First-principles data

CdBi2SiN4 [I-42m], at 10 GPa by HSE06 -> mean atomic volume 15 A^3/atom
Al4As3Sb [Pmm2] by PBEsol -> bulk elastic modulus 67 GPa
CoCdS2 [P-4m2] by SOGGA (remark: not the ground state) -> maximum site-projected spin moment 2.341 Bohr magnetons
CdZrO3 [Pnma], on the lattice of CaZrO3 by GW (G₀W₀@r2SCAN) -> calculated minimum direct band gap 3.783 eV
Cu<sub>2</sub>HgSnSe<sub>2</sub>Te<sub>2</sub> [C2] by PET-OMAD-S (machine-learned potential) -> mean atomic volume 27 A^3/atom
BiN<sub>2</sub>F<sub>5</sub> [Immm], [010]–[100] shear strain: +1.2% by LDA (remark: doubtful: it relaxed to a cell whose proportions differ from the given one's by over 8%; without LO-TO splitting) -> highest phonon wavenumber at q = 0 (without LO–TO splitting) 2304 1/cm
Ca<sub>2</sub>Li<sub>3</sub> [P-3m1] by PBEsol (remark: without LO-TO splitting) -> highest phonon wavenumber at q = 0 (without LO–TO splitting) 381 1/cm
CaMg<sub>3</sub>C<sub>4</sub>N<sub>8</sub> [R-3m] by r2SCAN -> mean κ<sub>lat</sub> (T = 300 K) 10.11 W/(m K), lattice contribution to the thermal conductivity normal to the c axis at room temperature 9.998 W/(m K), κ<sub>L</sub> along the c axis at room temperature 10.34 W/(m K), isotopically pure lattice thermal conductivity κ<sub>pure</sub> at room temperature, averaged over x, y and z 10.23 W/(m K)
NaInSe<sub>2</sub> [P-3m1] by HSE06 -> calculated minimum direct band gap 2.073 eV
CoCuPd<sub>8</sub> [Cmmm] by r2SCAN -> mean atomic volume 14 A^3/atom
TaV2C [Cmcm] by PBEsol -> calculated E<sub>gap</sub> 0.0 eV
Ga<sub>5</sub>P<sub>3</sub>Se<sub>3</sub> [Pmm2] by r2SCAN -> mean atomic volume 22 A^3/atom
ZrTiNi [P4/nmm], on the lattice of ZrTiPd by PBEsol+DMFT -> largest screened d-shell local moment in the paramagnetic phase 0.169 Bohr magnetons, max. d-shell μ<sub>inst</sub> 1.666 Bohr magnetons, quasiparticle mass enhancement 1/Z 1.237
InGaAlN<sub>3</sub> [Cmc2<sub>1</sub>] by HSE06 -> calculated E<sub>gap</sub> 2.6 eV
Nb<sub>4</sub>N<sub>5</sub> [I4/m], under biaxial strain of +1.6% in the (001) plane, other dimensions fixed by PET-MAD-S 1.6 (machine-learned potential) -> wavenumber of the lowest-lying optical phonon at the Brillouin zone centre (negative if imaginary) 99.41 1/cm
NaMgTeI [P3m1] by DD-r2SCANH -> calculated E<sub>gap</sub> 4.3 eV
La<sub>2</sub>YCuO<sub>6</sub> [P2/m] by MS-PBEl -> directional harmonic mean hole mass ⟨1/m<sub>h</sub>*⟩⁻¹ 2.443 m0
V<sub>2</sub>MoWO<sub>10</sub> [P-4] by BEEF-vdW (remark: not the ground state; doubtful: it relaxed to a cell whose proportions differ from the given one's by over 8%) -> mean atomic volume 15 A^3/atom
VAg<sub>2</sub> [Cmcm] by HSE06 (remark: not the ground state; doubtful: the cell isn't fully relaxed) -> calculated E<sub>gap</sub> 0.0 eV
YNi<sub>2</sub>GeAs [I4mm] by PET-OMat-S (machine-learned potential) (remark: without LO-TO splitting) -> highest phonon wavenumber at q = 0 (without LO–TO splitting) 256 1/cm
Pb<sub>4</sub>Te<sub>2</sub>BrCl<sub>3</sub> [Cm] by MS-B86bl (remark: doubtful: it includes the strain energy of another functional's geometry) -> formation energy per atom -0.7 eV/atom
SrCaAgSb [F-43m] by PET-OMAD-S (machine-learned potential) -> Voigt–Reuss–Hill shear modulus 23.37 GPa, Hill-averaged Young's modulus 58.28 GPa, elastic tensor component C<sub>11</sub> 74.28 GPa, elastic tensor component C<sub>12</sub> 20.42 GPa, elastic tensor component C<sub>44</sub> 21.26 GPa, ν<sub>H</sub> 0.247
SnSi3O8 [Cmmm] by rigid-ion Morse (force field) -> mean atomic volume 9 A^3/atom
Al<sub>2</sub>NP [R3m] by N12 -> formation energy per atom -0.5 eV/atom